First-principles data

Ca$_{3}$MgTe$_{4}$ [P$\bar{4}$3m]
functional: DFT (PBEsol)
remark: doubtful
orientationally averaged effective hole mass (harmonic average): 5.470 m₀

BaYS$_{2}$F [P4/mmm]
functional: GLLB-SC
orientationally averaged effective hole mass (harmonic average): 0.672 m₀

Sr2Au2AsPO8 [Amm2]
functional: DFT (r2SCAN)
orientationally averaged effective hole mass (harmonic average): 1.218 m₀
highest Γ-point phonon frequency of the simulation cell: 1014 cm-1

Mg$_{6}$PbO$_{8}$ [Fm$\bar{3}$m]
functional: DFT (r2SCAN)
remark: doubtful
orientationally averaged effective hole mass (harmonic average): 1.490 m₀

MgZn2F6 [P-31m]
functional: DFT (PBEsol)
orientationally averaged effective hole mass (harmonic average): 2.175 m₀
modulus of rigidity (Hill average): 41.23 GPa
Young's modulus E in the Hill approximation: 108.6 GPa
elastic stiffness c11: 159.7 GPa
elastic stiffness c12: 82.10 GPa

Sr$_{3}$TaVO$_{8}$ [R3m]
functional: TM
remark: doubtful
orientationally averaged effective hole mass (harmonic average): 2.355 m₀

SnZn$_{4}$S$_{5}$ [Imm2]
functional: DFT (r2SCAN)
orientationally averaged effective hole mass (harmonic average): 1.769 m₀

CsYIn$_{2}$Cl$_{6}$ [R3]
functional: DFT (PBEsol)
orientationally averaged effective hole mass (harmonic average): 1.271 m₀
modulus of rigidity (Hill average): 2.01 GPa
Young's modulus E in the Hill approximation: 5.75 GPa
elastic stiffness c11: 20.85 GPa
elastic stiffness c12: 18.89 GPa
elastic stiffness c13: 11.09 GPa

Ga$_{3}$BN$_{2}$P$_{2}$ [P$\bar{4}$m2]
functional: hybrid DFT (HSE06)
remark: doubtful
orientationally averaged effective hole mass (harmonic average): 0.313 m₀

Li$_{2}$AgPS$_{4}$ [I$\bar{4}$2m]
functional: DFT (r2SCAN)
orientationally averaged effective hole mass (harmonic average): 1.055 m₀

BiSeO [I4/mmm]
functional: rMGGAC
orientationally averaged effective hole mass (harmonic average): 0.371 m₀

GePtO$_{4}$ [I4$_{1}$md]
functional: DFT (PBEsol)
orientationally averaged effective hole mass (harmonic average): 1.786 m₀

Ba$_{2}$SrPbS$_{4}$ [P2/m]
functional: DFT (PBEsol)
remark: doubtful
orientationally averaged effective hole mass (harmonic average): 0.552 m₀

K$_{2}$BaW$_{2}$O$_{8}$ [R$\bar{3}$m]
functional: TPSS
remark: doubtful
orientationally averaged effective hole mass (harmonic average): 4.544 m₀

CsLuSeTe [R3m]
functional: DFT-LDA
orientationally averaged effective hole mass (harmonic average): 0.322 m₀

InGa$_{4}$P$_{5}$ [Imm2]
functional: DFT-LDA
orientationally averaged effective hole mass (harmonic average): 0.188 m₀